{"formula": "the reaction AlH3(N(CH3)3)* → AlH3* + N(CH3)3* on Ru(0001) precovered with 13.8 Al per nm²", "case": "1.02 nm² cell", "xc": "harmonic transition-state theory on r2SCAN+rVV10//rev-vdW-DF2", "remark": "the same calculation in rev-vdW-DF2 missed its lab check on clean surfaces' barriers; the surface itself rearranges; no saddle, as the path falls straight to the products; may be too fast, as any rise to the separated fragments isn't counted", "log10 of the reaction probability per incident gas molecule at 300 °C": 0.0}
{"formula": "dissociation of adsorbed MoCl4 into adsorbed MoCl3 and Cl on O-precovered Mo(110) (6.2 O atoms per nm²)", "case": "A = 1.12 nm²", "xc": "harmonic transition-state theory on RPBE//rev-vdW-DF2", "remark": "the layer rearranges into a higher form than its reference, and a lower one may exist; may be too fast, as any rise to the separated fragments isn't counted", "log10(reaction probability per collision from the gas) at 300 °C, site blocking by the layer ignored": 0.0}
{"formula": "dissociation of adsorbed CH3CH2OH into adsorbed CH2CH2OH and H on Cl-precovered Rh(111) (6.0 Cl atoms per nm²)", "case": "A = 1.01 nm²", "xc": "harmonic transition-state theory on rev-vdW-DF2", "remark": "this method missed its lab check on clean surfaces' barriers; any barrier to entering the layer is left out", "log10(reaction probability per collision from the gas) at 300 °C, site blocking by the layer ignored": -4.5}